Compound; Space group; Theory; Largest atomic magnetic moment [μB]; Magnetization [T]; Absolute spin polarisation at the Fermi level [%]; Energy gain of the FM state over the most stable alternative spin configuration [meV per magnetic atom]
LaMn2Ni3; No. 191; r2SCAN meta-GGA; 3.56; 1.05; 31; 32